DFT results

Calculations on BiAsTe$_2$S (P2/m) with HSE06+D3(BJ) yield a volume of 26.8 A^3/atom.